r2SCAN gives vacancy-mediated La diffusion in Hf in No. 194 (substitutional on the Hf site, paired with V_Hf) a magnetic moment of La in the lowest-energy state of 0 μ_B, a ground-state relaxation volume of 0.6 Å3 and a nearest lanthanum-hafnium separation in the lowest-energy state of 3.03 Å.